Simulation summary

Crystal	Case	Functional	Remark	Q_Bader of C (ground state) [e]	Bader charge on core-ionised C, counting the hole's positive charge [e]	Adsorbate Bader electron gain in the core-hole state (overstates charge transfer)
amorphous SiO2 with 4.1 OH per nm²	C atom (in C3H8ClOSi; bonded to 2 H and 2 C) of the adsorbed product of the step O-Si(nPr)Cl2* + H2O → O-Si(nPr)Cl(OH)* + HCl (earlier: Si(nPr)Cl3 binds at O-H and loses Cl as HCl), coverage 0.69 per nm²	r²SCAN on r²SCAN+rVV10 geometries	one small patch, and a learned potential made the glass; the surface is metastable, as it has a lower form; the product may have lower forms	0.07	-1.06	0.05